Simulation summary

| formula | system | theory | remark | log10 of the reaction rate per free site (s⁻¹) from the gas phase at 1 Torr and 100 °C | log10 of the reaction rate per free site (s⁻¹) from the gas phase at 1 Torr and 200 °C | log10 of the reaction rate per free site (s⁻¹) from the gas phase at 1 Torr and 300 °C | log10 of the reaction rate per free site (s⁻¹) from the gas phase at 1 Torr and 400 °C | log10(k/s⁻¹) from the adsorbed state at 100 °C | log10(k/s⁻¹) from the adsorbed state at 200 °C |
|---|---|---|---|---|---|---|---|---|---|
| OH-terminated amorphous SiO2 (4.1 OH nm⁻²) | reaction (O)2Si(SiCl3)Cl* + H2O → (O)2Si(SiCl3)(OH)* + HCl (co-reactant's ligand exchange; following O-H* + Si2Cl6 → O-Si(SiCl3)Cl2* + HCl and then O-H* + O-Si(SiCl3)Cl2* → (O)2Si(SiCl3)Cl* + HCl; the grafted Si is bonded to two O of the surface; SiCl3 = trichlorosilyl), simulation cell of area 1.45 nm² | transition-state theory on HSE06-D3(BJ)//r²SCAN+rVV10 | r2SCAN+rVV10 missed its lab check on barriers; a higher saddle may lie on the way; one patch of a glass that a learned potential made | -3.2 | -2.3 | -1.7 | -1.2 | 0.8 | 3.0 |